Calculated properties

With r2SCAN-D4/SMD//B3LYP-D4, we obtain for the Si-N cleavage reaction in silicon nitride wet etching by aqueous HF2⁻ (model cluster SiF3-NHSiH3) (with 6 extra explicit water molecules and 1 M etchant, via an associative route other than the lowest route identified) (remark: this method missed its lab check; the vibrations don't confirm a saddle; ωB97M-V's Si-N barriers are far below those from measured etch rates) a Gibbs energy of activation at 25 °C taken as the largest increase from the reactants or any preceding minimum of 35.8 kJ/mol.

With r2SCAN + Landauer transport, we obtain for Ta solute at the Σ9 (114)[1-10] STGB in fcc Rh (occupying Rh lattice sites, 0.82 solutes per nm²) (remark: this method missed its lab check on pure metals' clean boundaries; may not be converged) a change in specific resistance relative to the clean grain boundary of 0.039 fΩ m², an area-normalized resistance of 0.449 fΩ m², a 1 − T̄ (T̄ = mean electron transmission probability) of 51.6 % and a Landauer conductance divided by cross-sectional area of 1.149 ×10¹⁵ S/m².

With ωB97M-V//ωB97X-D3(BJ), we obtain for the gas-phase dissociative electron attachment e⁻ + BMe2(Me-amd) → BMe2 + Me-amd⁻ (Me-amd: N,N'-dimethylacetamidinato) (remark: not checked against measurements) a thermochemical onset at 0 K of 3.47 eV.

With transition-state theory on HSE06-D3(BJ)//r2SCAN+rVV10, we obtain for the reaction O-WF5* + AlMe3 → O-WMeF4* + AlMe2F (ligand swap with a co-reactant; following O-H* + WF6 → O-WF5* + HF; the grafted W is bonded to one O of the surface) on OH-terminated α-cristobalite SiO2(101), 4.9 single SiOH/nm² (A = 1.63 nm² per surface cell) (remark: not checked against measurements; a higher saddle may lie on the way; a lower path may exist) a log rate (base 10, s⁻¹ per free site) with the gas at 1 Torr as the initial state, at 200 °C of -1.4, a log rate (base 10, s⁻¹ per free site) with the gas at 1 Torr as the initial state, at 300 °C of -1.4, a log rate (base 10, s⁻¹ per free site) with the gas at 1 Torr as the initial state, at 400 °C of -1.4, a log10 k_ads→TS (k in s⁻¹) at 100 °C of -1.6, a log10 k_ads→TS (k in s⁻¹) at 200 °C of 1.1 and a log10 k_ads→TS (k in s⁻¹) at 300 °C of 2.9.

With r2SCAN meta-GGA, we obtain for an In atom (bonded to 5 O; 3.52 Å from the defect) at an O vacancy holding one H (charge +1; as H on metal; the missing O was bonded to 3 In; nearest metals In at 2.0 Å, In at 2.5 Å, In at 3.2 Å, In at 3.3 Å and Ga at 3.5 Å) in amorphous oxide with a metal composition of In:Ga:Zn = 3:2:1 (remark: not checked against measurements; a learned potential made the glass; without the cell's charged background, about 0.2 eV higher per unit of positive charge; with the core hole its sign may differ) an initial-state In 1s binding energy relative to the average for indium in the defect-free film of 0.10 eV and an initial-state indium 1s core-electron binding energy minus that of the same atom without the defect of 0.15 eV.

Calculations on an In atom (bonded to 6 O at 2.17 to 2.30 Å) in amorphous In-Zn mixed oxide with a molar In-to-Zn ratio of 5:1 (defect-free, melt-quenched sample 6) with HSE06 on r2SCAN geometries (remark: such values missed their lab check, which had only other elements; a learned potential made the glass) yield a C_Q (e²qQ/h) of ¹¹⁵In of 178 MHz.

Calculations on an O atom (bonded to 2 Ga and 1 Zn; 1.47 Å from the defect) at an O vacancy (charge +2; the missing O was bonded to 3 Ga; nearest metals Ga at 1.8 Å, Ga at 2.2 Å, Ga at 2.5 Å, Zn at 2.9 Å and Zn at 3.8 Å) in amorphous Ga-Zn mixed oxide with a molar Ga-to-Zn ratio of 1:1 with LAK on r2SCAN geometries (remark: such values missed their lab check; a learned potential made the glass; includes a lasting rearrangement of the glass) yield a ¹⁷O quadrupolar coupling constant C_Q of -5.20 MHz.

With HSE06-D3//r2SCAN+rVV10, we obtain for SiMe3(NHSiMe3) adsorbed on Ge(100)-(2×1), with one OH and one H on each dimer, and every OH on the same side of the row (coverage 0.78 per nm², intact) (remark: not checked against measurements) a ΔE_ads (negative means binding) of -1.02 eV.

With DD-PBE0, we obtain for interstitial hydrogen in amorphous indium lanthanum oxide (In:La = 5:1) (remark: a learned potential made the glass; not checked against measurements) an inter-site standard deviation of the lowest single-step proton migration barrier between O atoms, charge +1 of 0.31 eV and a σ of the lowest single-hop Em over sites (H transfer from metal to metal, charge -1) of 0.19 eV.

With detailed balance with unit sticking on optB88-vdW//rev-vdW-DF2, we obtain for iPr-dad adsorbed on Ni/Si-terminated NiSi(010) (axes b < a < c) (iPr-dad: 1,4-diisopropyl-1,4-diazabutadiene) (remark: the same calculation in rev-vdW-DF2 missed its lab check on binding energies) a log10 k_des(200 °C) in s⁻¹ of -14.7, a log10 k_des(300 °C) in s⁻¹ of -8.7 and a log10 k_des(400 °C) in s⁻¹ of -4.5.

With binary-encounter-Bethe (BEB) theory on G0W0 levels//ωB97X-D3(BJ), we obtain for gaseous ZnMe(CF3) (name: methyl(trifluoromethyl)zinc) (remark: not checked against measurements) a ⟨σ_ion v⟩ for Maxwellian electrons at kT_e = 2 eV of 1e-16 m³/s, a ⟨σ_ion v⟩ for Maxwellian electrons at kT_e = 3 eV of 1.1e-15 m³/s, a ⟨σ_ion v⟩ for Maxwellian electrons at kT_e = 5 eV of 8.8e-15 m³/s and a ⟨σ_ion v⟩ for Maxwellian electrons at kT_e = 10 eV of 5.7e-14 m³/s.

Calculations on the Si-site vacancy in the interface region of SiO2 on a 4H-SiC(11-20) substrate (2.3 Å into the 4H-SiC from interface 1, at a site bonded to 4 C, Fermi level at the VBM of 4H-SiC, against Si) with HSE06 hybrid DFT (remark: one site in one model; the defect moves or rebonds away from this site; not checked against measurements) yield a ΔHf (q = -1) of 9.13 eV.

With DD-r2SCAN, we obtain for Sr_Hf-Ti_Hf in monoclinic HfO2 (most stable configuration of each charge state) (remark: the pair may not be bound; not checked against measurements) an Ω_rel for q = -3 with EF at the valence-band maximum of 17.0 Å³ and a relaxation volume at charge -3, Fermi level at the bottom of the conduction band of 13.3 Å³.

With r2SCAN meta-GGA, we obtain for a Zn atom (bonded to 4 O; 3.88 Å from the defect) at interstitial H (charge -1; as a hydroxyl; nearest metals Zn at 2.5 Å, In at 2.8 Å, In at 3.0 Å, In at 3.1 Å and Zn at 3.2 Å) in amorphous oxide with a metal composition of In:Ga:Zn = 2:1:2 (remark: not checked against measurements; a learned potential made the glass; metals trap two of the electrons, and in HSE06 such forms are almost never as stable as charge +1; without the cell's charged background, about 0.2 eV higher per unit of positive charge; with the core hole its sign may differ) an initial-state Zn 1s binding energy relative to the average for zinc in the defect-free film of 0.06 eV and an initial-state zinc 1s core-electron binding energy minus that of the same atom without the defect of 0.00 eV.

Calculations on the reaction Ir(MeCp)(chd)* → Ir(chd)* + (MeCp)* on Ir(111) precovered with 5.6 NH per nm² (1.61 nm² cell, chd: 1,3-cyclohexadiene) with RPBE//rev-vdW-DF2 (remark: the layer has a lower arrangement that the search missed; the search may have missed a lower arrangement of the layer; DFT didn't follow the whole path; the reactant is unbound in this method, so this means little) yield an activation energy from the adsorbed reactant of 2.22 eV.

With rev-vdW-DF2, we obtain for the band of the symmetric Mo-O stretch of O bonded to Mo and Si (mixed with the Si-O stretch of O bonded to Mo and Si; one mode per cell) at the reacting site after the step O-H* + O-MoO2Cl* → (O)2MoO2* + HCl (earlier: MoO2Cl2 binds at O-H and loses Cl as HCl) on Si(100)-(2×1), with one OH and one H on each dimer, and every OH on the same side of the row (1.2 nm² cell) (remark: not checked against measurements; the product may have lower forms) an IR intensity per cell with the field normal to the surface of 1.9 km/mol.

Calculations on the Y_In defect in zinc-blende InP (most stable configuration of each charge state) with HSE06 hybrid DFT yield a relaxation volume in charge state 0 of 11.2 Å³, a rate of change of formation energy with (001) in-plane biaxial tensile strain at charge 0 of -45 meV/% and a strain coefficient of the formation energy for uniaxial stress along [110], tension positive, charge state q = 0 of -22 meV/%.

With binary-encounter-Bethe (BEB) theory on G0W0 levels//ωB97X-D3(BJ), we obtain for gaseous Si(OMe)4 (name: tetramethoxysilane) (remark: not checked against measurements) an electron energy at the peak of the ionisation cross section of 83 eV.

With r2SCAN meta-GGA, we obtain for interstitial Co in densified vitreous SiO2 (charge q = 0, average of all cells) (remark: not checked against measurements; the glass is a bond-switching model; an electronic state is unsure) a barrier to diffuse 10 Å from its lowest-energy site of 1.76 eV.

With r2SCAN meta-GGA, we obtain for VC in Fm-3m (in tension along [111], other stresses relaxed) (remark: run without spin, though a magnetic state lies lower at the highest stress) a lateral strain in the [1-10] direction at 1% elongation of -0.2 %, a lateral strain in the [1-10] direction at 2.5% elongation of -0.6 %, a lateral strain in the [1-10] direction at 5% elongation of -1.0 % and a lateral strain in the [1-10] direction at 7.5% elongation of -1.5 %.

Calculations on B_Ga-Ga_As in zinc-blende GaAs (charge +1, spin 1/2, about Cs symmetry, nucleus: As with 1 B at 2.14 Å and 3 Ga at 2.47 to 2.49 Å, 3.47 Å from the atom with the most spin, mean of 2 alike) with PBEsol on HSE06 geometries (remark: probably depends on the cell's size) yield a quadrupole coupling constant e²qQ/h of ⁷⁵As of 19.0 MHz and a net spin within the atom's Voronoi cell of 0.010 electrons.

Calculations on an isolated [110] nanowire with a diameter of 1.54 nm, made of Nb in Im-3m, #229 (periodic cell containing 48 atoms) with PBEsol on rescaled r2SCAN geometries (remark: functionals differ widely on its moments; its moments gain little, and may vanish with more k-points) yield a g(EF), electronic density of states per atom at the Fermi level of 1.36 states/(eV atom).

Calculations on a surface Zr atom (bonded to 6 O, and to C of the adsorbate; 1.8 Å below the adsorbate-free surface's top heavy atom) beside reacted CF2 (split into CHFO (with OH from the slab, on Zr) and F (on Zr)) on surface-hydroxylated m-ZrO2(-111) (4.5 OH_br/nm²) (surface concentration Γ = 0.75 nm⁻²) with r2SCAN on r2SCAN+rVV10 geometries (remark: other products may be lower) yield a ground-state QTAIM charge of Zr of 2.61 e and a Bader charge on Zr in the core-hole state, including the charge of the hole of 2.65 e.

With PBEsol on HSE06 geometries, we obtain for Ca_Al-Va_Al in α-Al2O3 in R-3c, #167 (charge -3, spin 1/2, about C1 symmetry, nucleus: Al with 6 O at 1.83 to 1.98 Å, 1.83 Å from the atom with the most spin) (remark: the isotropic part lacks core polarization) an isotropic ²⁷Al HFCC of -19.4 MHz and a b(²⁷Al) = (A∥ − A_iso)/2 of 0.64 MHz.